When GeLaNb (P4/nmm) is calculated with DFT-r2SCAN, the magnetic moment at the La site is 0.23 Bohr magnetons. When Fe5Mn7Sc (Cm) is calculated with DFT-r2SCAN, the magnetic moment at the Sc site is -0.33 Bohr magnetons. We ran r2SCAN+rVV10 on K3NpTi2Te6 (C2/m) and found that its magnetic moment at the Np site is 3.79 Bohr magnetons and its magnetic moment at the Ti site is 0.99 Bohr magnetons. When Cl6CsPuTl2 (P21/c) is calculated with r2SCAN+U, the magnetic moment at the Pu site is 4.72 Bohr magnetons. When MoFe2Ge3 (Pmc21) is calculated with DFT-r2SCAN, the magnetic moment at the Mo site is -0.09 Bohr magnetons. When Ta3Ti (Fm-3m) is calculated with DFT-r2SCAN, the magnetic moment at the Ti site is 0.74 Bohr magnetons. When NpRbS3 (Pm-3m) is calculated with r2SCAN+rVV10, the magnetic moment at the Np site is 2.33 Bohr magnetons and the magnetic moment at the S site is -0.16 Bohr magnetons. When Ba2Cu2F7 (P-1) is calculated with r2SCAN+U, the magnetic moment at the Cu site is 0.41 Bohr magnetons. We ran DFT-r2SCAN on Ca3EuI2N2 (Pm) and found that its magnetic moment at the Eu site is 6.67 Bohr magnetons. When AgPd4Pt (Fddd) is calculated with DFT-r2SCAN, the magnetic moment at the Pt site is 0.41 Bohr magnetons. When Br6Na2Nb (R-3) is calculated with r2SCAN+rVV10, the magnetic moment at the Nb site is 0.70 Bohr magnetons. When CoNiPd2 (P-1) is calculated with DFT-r2SCAN, the magnetic moment at the Co site is 2.22 Bohr magnetons and the magnetic moment at the Ni site is 0.92 Bohr magnetons. When Ag6Cl12Np (R-3) is calculated with r2SCAN+U, the magnetic moment at the Np site is 2.89 Bohr magnetons. When Ce3Cl4EuO4 (Pmm2) is calculated with r2SCAN+U, the magnetic moment at the Eu site is 6.34 Bohr magnetons. We ran DFT-r2SCAN on Ca2MgO6Ru (P21/c) and found that its magnetic moment at the Ru site is 1.09 Bohr magnetons. When GaIr2Y5 (I4/mcm) is calculated with DFT-r2SCAN, the magnetic moment at the Ga site is 0.05 Bohr magnetons. We ran DFT-r2SCAN on Eu2O6RhTi (C2/m) and found that its magnetic moment at the Eu site is 6.35 Bohr magnetons. We ran DFT-r2SCAN on cubic EuF2 and found that its magnetic moment at the Eu site is 6.78 Bohr magnetons. We ran r2SCAN+rVV10 on CsLiPuS3 (P21/m) and found that its magnetic moment at the Pu site is 3.99 Bohr magnetons. We ran DFT-r2SCAN on Cu2Eu (Imma) and found that its magnetic moment at the Eu site is 6.76 Bohr magnetons. When FeMgMnO4 (P4122) is calculated with r2SCAN+U, the magnetic moment at the Mn site is -3.28 Bohr magnetons and the magnetic moment at the Fe site is 3.77 Bohr magnetons. We ran DFT-r2SCAN on Ba4CdIn (P4/mmm) and found that its magnetic moment at the Cd site is -0.07 Bohr magnetons and its magnetic moment at the In site is 0.09 Bohr magnetons. We ran r2SCAN+U on Rb2Mg3NpF12 (R-3m) and found that its magnetic moment at the Np site is 2.64 Bohr magnetons. We ran r2SCAN+U on F6KW (P-1) and found that its magnetic moment at the W site is 0.44 Bohr magnetons.